DFT results

[DFT (r2SCAN)] TiCu8 (I4/mmm, tetragonal), substitutional Mn impurity at the Cu site (next to 10 Cu and 2 Ti), substitution level 1/24: unit-cell parameter a = 7.730 Å, length of lattice vector c = 3.661 Å, mean dopant–neighbour distance over the 12 closest atoms = 2.597 Å, ΔV_atom/V_atom = 0.940 %
[OFR2] Nb5Co4Ru2Pt (Imm2, orthorhombic): mean density of states in a window of roughly ±0.4 eV centred on E_F = 0.957 states/eV per atom
[r2SCAN+D3(BJ)] Hf2PtS2Se4 (Cm): density = 7.412 g cm⁻³, average distance from each atom to its closest neighbor = 2.512 Å, unit-cell parameter a = 13.80 Å, b-axis lattice constant = 3.679 Å, length of lattice vector c = 8.612 Å, β (conventional cell) = 107.3 deg
[DFT (r2SCAN)] In2GaBAs4 (Pmm2), neutral O interstitial, 32-atom cell, from the pure elements: formation energy E_f = -2.53 eV
[vdW-DF3-opt1] (010) Zr2CoNi surface (P2_1/m, monoclinic), 8.0 Å slab: mean density of states in a window of roughly ±0.2 eV centred on E_F = 0.874 states/eV per atom
[PET-OMAD-S (machine-learned potential)] Zn3Al2Sn3N8 (Pm, monoclinic), substitutional Ge impurity at the Sn site (site 1 of 3), substitution level 1/6: energy of substitution = -0.96 eV
[DSH] Sr2CaP4 (Cc): computed maximum gap around the Fermi energy = 1.624 eV, computed HOMO-LUMO gap = 1.624 eV
[DFT (PBEsol)] Pt2PdGe (Fmmm): mean density of states in a window of roughly ±0.4 eV centred on E_F = 0.346 states/eV per atom